[r2SCAN+rVV10] KAuPo (P4/nmm): E_f = -0.44 eV per atom
[rev-vdW-DF2] BeHfF6 (R-3): net magnetic moment μ = 0.00 Bohr magnetons per atom
[HSE06 hybrid DFT] SiC (R-3m): computed smallest direct gap = 2.06 eV [experiment: SiC (3C, F-43m): smallest direct gap = 6.0 eV (298 K)]
[r2SCAN meta-GGA] YScAu2Si2 (P-6m2): E_f = -0.83 eV per atom